Calculated properties

Crystal & Symmetry & System & Method & Result \\
\hline
rock-salt barium sulfide & Fm$\bar{3}$m & neutral lithium interstitial (Li$_{i}$), 32-atom cell, Ba-rich & PET-OMat-S (machine-learned potential) & defect formation enthalpy ΔH$_{f}$ 0.3 eV \\
Mo2SSe3 & Cm & sheet, 3 layers & HSE06@PBE & theoretical band gap 1.3 eV \\